According to ωB97X-D3(BJ), gaseous Ag(PMe3) (name: (trimethylphosphine)silver) has a Ag-P distance of 2.487 Å.
At the ωB97X-D3(BJ) level, gaseous Ag(PMe3)⁺ (singlet, cation of: (trimethylphosphine)silver) shows a Ag-P distance of 2.374 Å.